With HSE06, we obtain for BaHfAu₂Ga₂ in P6̄m2 a calculated band gap of 0.0 eV.